Calculated properties

With r²SCAN+rVV10, we obtain for the (201) face of SnHgCs₂Te₄ (I4̄2m, tetragonal) a surface energy σ of 0.32 J m-2.

Calculations on Mn₇Ba₂₄SbO₄₀ (Imm2, orthorhombic) with r²SCAN+U (remark: the magnetic order is undecided) yield a net magnetic moment μ of 0.03 μB/atom.

With the study of a defect (r²SCAN, along one configuration coordinate), we obtain for a substitutional scandium impurity at the bismuth site in Bi₄O₄Se₃ (Amm2, orthorhombic) a FWHM of the defect emission band at room temperature of 0.43 eV and a Huang-Rhys factor of the defect of 39.7.

With the study of doping limits (r²SCAN, against HSE06's band edges), we obtain for Nb₄La₆Sr₅O₂₄ (C2/c, monoclinic) an n-type Fermi-level pinning position below the conduction band edge of 1.01 eV and a p-type doping limit relative to the valence band maximum of 1.96 eV.

With evGW0 from r²SCAN, we obtain for GeNb2O6 (C2/c) a minimum vertical QP gap in eigenvalue-only self-consistent GW with fixed W (evGW0) of 3.67 eV.

With r²SCAN+U+rVV10, we obtain for Hf₅Pb₅O₁₄ (P1, triclinic) a net magnetic moment μ of 0.00 μB/atom.

Calculations on the (111) face of Bi₄Sb₃Te (Pm, monoclinic) with RPBE yield a surface energy σ of 0.15 J m-2.

With r²SCAN+rVV10, we obtain for Nb₂TiC₂ (R3̄m, rhombohedral) a ΔH_f of -0.79 eV/atom.

Calculations on the (101̄1) face of Mg₁₇Ba₂ (R3̄m, rhombohedral) with r²SCAN+rVV10 yield a work function φ of 3.24 eV.

Calculations on chromium silicon telluride (CrSiTe₃) (R3̄, rhombohedral) (scheme: MBD-FI, parts: layers) with HSE06 without dispersion (on r²SCAN+rVV10's structures) yield a HSE06 exfoliation energy without dispersion correction of -0.9 meV/Å^2.

Calculations on Be₂CdTe₃ (Cc, monoclinic) with HSE yield a calculated band gap E_g of 2.69 eV.

Calculations on the (110) face of orthorhombic silver aluminate with DD-RSH-CAM, as a correction to r²SCAN (remark: from the mean of two faces 0.8 eV apart) yield an EA (DD-RSH-CAM) of 4.13 eV and a DD-RSH-CAM ionization potential of the most stable surface of 8.03 eV.

With a fit to the RPA's screening (on r²SCAN's bands), we obtain for AgZn3InS5 (P1) a reciprocal screening length of 1.26 Å⁻¹.

With GGA-PBEsol, we obtain for the (110) face of Zr₄HfC₅ (I4/mmm, tetragonal) a surface energy σ of 1.85 J m-2.

With HSE, we obtain for Cd2SeS (P3m1) a volume per atom of 27.2 Å³ per atom.

Calculations on Mn₂O₄B (P2₁/c, monoclinic) with r²SCAN+U yield a calculated minimum direct energy gap of 1.33 eV.